Task: estimate the PBEsol result for Fr₂BaCl₄ [I4/mmm, #139].
Answer: wavenumber of the lowest-lying optical phonon at the Brillouin zone centre (negative if imaginary) -38.60 1/cm, average high-frequency dielectric constant 2.550, mean long-wavelength refractive index 1.597 and optical birefringence (extraordinary minus ordinary) 0.033

Task: estimate the r2SCAN result for Sr3BaS4 [P4/mmm].
Answer: ΔH_f -2.44 eV per atom

Task: estimate the r2SCAN result for SrO [P4₂/mnm, #136] (with the lattice vectors of BaO).
Answer: wavenumber of the lowest-lying optical phonon at the Brillouin zone centre (negative if imaginary) 65.34 1/cm

Task: estimate the HSE06+BSE result for Rb2LaYO4 [P2/m].
Answer: BSE refractive index at 589 nm 2.008

Q: What does r2SCAN give for Mn₂Fe₇ [P3̄1m, #162] (remark: not the ground state; doubtful)?
A: The ρ is 9.210 g/cm^3, the mean distance to the closest neighbouring atom is 2.416 Å, the cell parameter a is 4.194 Å and the c-axis lattice parameter is 5.927 Å.

Task: estimate the mBJ result for β-Co₂As₂O₇ (pressure: 5 GPa).
Answer: largest on-site spin moment 2.823 Bohr magnetons

Task: estimate the WC result for MoIn4 [Im-3m].
Answer: average DOS within approximately ±0.2 eV of the Fermi level 0.085 states/eV per atom

Task: estimate the PET-OMat-S (machine-learned potential) result for Pb₃SnSe₃S [Cm, #8].
Answer: ΔH_f -0.53 eV per atom

Q: What does GFN1-xTB (tight binding) give for InAl₂PAs₂ [I4̄m2, #119]?
A: The Voigt–Reuss–Hill shear modulus is 17.25 GPa, the Hill-averaged Young's modulus is 47.54 GPa, the elastic tensor component C11 is 100.6 GPa, the elastic tensor component C12 is 40.74 GPa, the elastic tensor component C13 is 55.03 GPa and the elastic tensor component C33 is 80.47 GPa.

Task: estimate the HSE06 result for KCP [Cc, #9].
Answer: calculated electronic band gap 4.04 eV

Q: What does PBEsol give for Co₂NiGe₂ [R3m, #160] (uniaxial strain ε = -1.6% along [112̄0]) (remark: without LO-TO splitting)?
A: The highest optical phonon frequency at Γ is 285 1/cm.

Task: estimate the HSE06 result for HfAg₅ [P4/mmm, #123].
Answer: wavenumber of the lowest-lying optical phonon at the Brillouin zone centre (negative if imaginary) 50.19 1/cm